Simulation summary

Al3Zn (Pm-3m, No. 221) by DFT-r2SCAN → transport spin polarisation P_t (negative for minority spin) 0.00 %, lowest plasma frequency ω_p along any direction 12.17 eV, largest principal value of the plasma frequency tensor 12.17 eV, resistivity × mean free path (ρλ) 5.5 10⁻¹⁶ Ω m², resistivity × electron MFP, best axis 5.5 10⁻¹⁶ Ω m², ρ_0λ along the worst transport axis 5.5 10⁻¹⁶ Ω m²
Ti3AlN4 (Pm-3m, No. 221) by DFT-r2SCAN → transport spin polarisation P_t (negative for minority spin) 0.00 %, lowest plasma frequency ω_p along any direction 6.63 eV, largest principal value of the plasma frequency tensor 6.63 eV, resistivity × mean free path (ρλ) 7.6 10⁻¹⁶ Ω m², resistivity × electron MFP, best axis 7.6 10⁻¹⁶ Ω m², ρ_0λ along the worst transport axis 7.6 10⁻¹⁶ Ω m²